Computed values

At the GGA-PBEsol level, PrCuAl3 (I4mm) shows a volume of 18.5 Å3/atom.
According to r²SCAN, ScAuAl (P-62c) (-1.6% biaxial strain in the (10-10) plane) (remark: doubtful) has a volume of 18.1 Å3/atom.